First-principles data

compound & theory & result \\
\hline
sample 2 of Si$_{0.5}$Ge$_{0.5}$ contacted by amorphous Ti$_{0.33}$(Si,Ge)0.67 with the Si atom at site 1 of plane 2 (adjacent to 2 Ge and 2 Si) replaced by Ga & HSE06 + SOC & energy of segregation from the bulk -0.135 eV; Φ$_{Bn}$ shift 0.323 eV \\
As_Si at the a-Pt$_{0.50}$Si$_{0.50}$/Si contact (plane 4, site 1, 4 Si neighbours, sample 3) & HSE06 + SOC & energy of segregation from the bulk -0.906 eV; Φ$_{Bn}$ shift -1.01 eV \\
Ga_Si at the a-Zr$_{0.50}$Si$_{0.50}$/Si contact (plane 3, site 1, 4 Si neighbours, sample 3) & r2SCAN (VASP, relaxed) & energy of segregation from the bulk -0.544 eV; Φ$_{Bn}$ shift 0.502 eV; ΔV on dopant incorporation -0.272 Å3 \\
Sn_Ge at the a-Ti$_{0.50}$(Si,Ge)0.50/Si$_{0.5}$Ge$_{0.5}$ contact (plane 5, site 8, 1 Ge + 3 Si neighbours, wide sample 2) & r2SCAN (VASP, relaxed) & energy of segregation from the bulk -0.052 eV; Φ$_{Bn}$ shift -0.00569 eV; ΔV on dopant incorporation 6.20 Å3 \\
Al for Si in plane 2 (site 1, with 1 Ti and 4 Si as neighbours) at a contact of amorphous Ti0.50Si0.50 on Si, sample 11 & r2SCAN (VASP, relaxed) & energy of segregation from the bulk -1.21 eV; Φ$_{Bn}$ shift 0.0642 eV; ΔV on dopant incorporation -0.386 Å3 \\
P for Si in plane 3 (site 1, with 1 Ge and 3 Si as neighbours) at a contact of amorphous Ti0.33(Si,Ge)0.67 on Si0.5Ge0.5, sample 3 & HSE06 + SOC & energy of segregation from the bulk -0.849 eV; Φ$_{Bn}$ shift -0.798 eV \\
P for Si in plane 5 (site 1, with 4 Si as neighbours) at a contact of amorphous Ti0.50Si0.50 on Si, sample 10 & r2SCAN (VASP, relaxed) & energy of segregation from the bulk -0.138 eV; Φ$_{Bn}$ shift -0.681 eV; ΔV on dopant incorporation -1.14 Å3 \\
sample 4 of Si$_{0.5}$Ge$_{0.5}$ contacted by amorphous Ti$_{0.33}$(Si,Ge)0.67 with the Si atom at site 1 of plane 4 (adjacent to 1 Ge and 3 Si) replaced by S & PET-MAD (a learned potential, unrelaxed) & energy of segregation from the bulk -0.0443 eV \\
In_Si at the a-Ti$_{0.50}$Si$_{0.50}$/Si contact (plane 3, site 1, 4 Si neighbours, sample 11) & PET-MAD (a learned potential, unrelaxed) & energy of segregation from the bulk -0.0479 eV \\
substitutional Se on Si site 3 (4 Ti and 2 Si neighbors) in layer 1 of the a-Ti$_{0.50}$Si$_{0.50}$/Si interface (sample 14) & PET-MAD (a learned potential, unrelaxed) & energy of segregation from the bulk -1.45 eV \\
sample 4 of Si$_{0.5}$Ge$_{0.5}$ contacted by amorphous Ti$_{0.33}$(Si,Ge)0.67 with the Si atom at site 2 of plane 5 (adjacent to 3 Ge and 1 Si) replaced by Se & r2SCAN (VASP, relaxed) & energy of segregation from the bulk -0.279 eV; Φ$_{Bn}$ shift -0.484 eV; ΔV on dopant incorporation 7.34 Å3 \\
a-Ti$_{0.50}$Si$_{0.50}$/Si contact with Si-site S in the film (wide sample #4, site #1, neighbors 2 × Ti, 4 × Si) & r2SCAN (VASP, unrelaxed) & energy of segregation from the bulk -1.87 eV; Φ$_{Bn}$ shift -0.0347 eV \\
As for Ge in the film (site 17, with 5 Ti, 1 Ge and 3 Si as neighbours) at a contact of amorphous Ti0.50(Si,Ge)0.50 on Si0.5Ge0.5, wide sample 3 & HSE06 + SOC (our DFT code) & energy of segregation from the bulk -1.33 eV; Φ$_{Bn}$ shift -0.0282 eV \\
Al replacing Ge at site 3 of an amorphous Ti$_{0.50}$(Si,Ge)0.50 film in contact with Si$_{0.5}$Ge$_{0.5}$ (sample 4, coordination: 4 Ti, 2 Ge, 1 Si) & PET-MAD (a learned potential, unrelaxed) & energy of segregation from the bulk -0.0823 eV \\
Sb_Si at the a-Ni$_{0.50}$Si$_{0.50}$/Si contact (plane 3, site 1, 4 Si neighbours, sample 3) & HSE06 (VASP, unrelaxed) & energy of segregation from the bulk -0.671 eV; Φ$_{Bn}$ shift -1.04 eV \\
amorphous Ti$_{0.50}$(Si,Ge)0.50 contact to Si$_{0.5}$Ge$_{0.5}$ with In replacing Ge in the film (wide sample 3, site 17, neighbouring atoms 5 Ti, 1 Ge and 3 Si) & PET-MAD (a learned potential, unrelaxed) & energy of segregation from the bulk 0.872 eV \\
substitutional Sn on Si site 2 (2 Ti and 4 Si neighbors) in layer 2 of the a-Ti$_{0.50}$Si$_{0.50}$/Si interface (sample 9) & r2SCAN (VASP, relaxed, spin orbit: False) & energy of segregation from the bulk -0.00452 eV; Φ$_{Bn}$ shift 0.00742 eV; ΔV on dopant incorporation 9.13 Å3 \\
boron dopant replacing germanium at site 4 of atomic plane 4 (coordinated by 1 Ge and 3 Si) at the interface between Si$_{0.5}$Ge$_{0.5}$ and amorphous Ti$_{0.33}$(Si,Ge)0.67, sample 2 & r2SCAN (VASP, relaxed) & energy of segregation from the bulk 0.373 eV; Φ$_{Bn}$ shift 0.647 eV; ΔV on dopant incorporation -13.2 Å3 \\
Ga for Si in plane 3 (site 2, with 4 Si as neighbours) at a contact of amorphous Ti0.50Si0.50 on Si, sample 22 & r2SCAN (VASP, relaxed) & energy of segregation from the bulk -0.412 eV; Φ$_{Bn}$ shift 0.585 eV; ΔV on dopant incorporation 1.49 Å3 \\
substitutional B on Si site 1 (1 Ti and 4 Si neighbors) in layer 2 of the a-Ti$_{0.50}$Si$_{0.50}$/Si interface (sample 11) & PET-MAD (a learned potential, unrelaxed) & energy of segregation from the bulk -0.0715 eV \\
B for Ge in plane 1 (site 3, with 2 Ti and 3 Ge as neighbours) at a contact of amorphous Ti0.50Ge0.50 on Ge, sample 1 & PET-MAD (a learned potential, unrelaxed) & energy of segregation from the bulk 0.174 eV \\
interstitial As in the amorphous film of an a-Ti$_{0.50}$Ge$_{0.50}$/Ge contact (site 1, 3 Ti and 5 Ge neighbors, sample 1) & r2SCAN (VASP, unrelaxed) & energy of segregation from the bulk 0.595 eV; Φ$_{Bn}$ shift -0.0695 eV \\
wide sample 6 of the contact of amorphous Ti$_{0.50}$Si$_{0.50}$ on silicon with Si replaced by As at plane 4, site 6 (4 Si neighbours) & HSE06 + SOC & energy of segregation from the bulk -0.555 eV; Φ$_{Bn}$ shift -0.416 eV \\
substitutional Se on Si site 4 (1 Co and 4 Si neighbors) in layer 2 of the a-Co$_{0.50}$Si$_{0.50}$/Si interface (sample 2) & PET-MAD (a learned potential, unrelaxed) & energy of segregation from the bulk -0.946 eV \\
Sb for Si in plane 2 (site 1, with 3 Ge and 1 Si as neighbours) at a contact of amorphous Ti0.50(Si,Ge)0.50 on Si0.5Ge0.5, sample 11 & r2SCAN (VASP, relaxed, spin orbit: False) & energy of segregation from the bulk -0.772 eV; Φ$_{Bn}$ shift -0.710 eV; ΔV on dopant incorporation 7.18 Å3 \\
substitutional C on the Si site (site 2, 5 Ti and 2 Ge neighbors) in the amorphous Ti$_{0.62}$(Si,Ge)0.38 contact film on Si$_{0.5}$Ge$_{0.5}$ (sample 1) & r2SCAN (VASP, relaxed) & energy of segregation from the bulk -1.53 eV; Φ$_{Bn}$ shift -0.0285 eV; ΔV on dopant incorporation -2.29 Å3 \\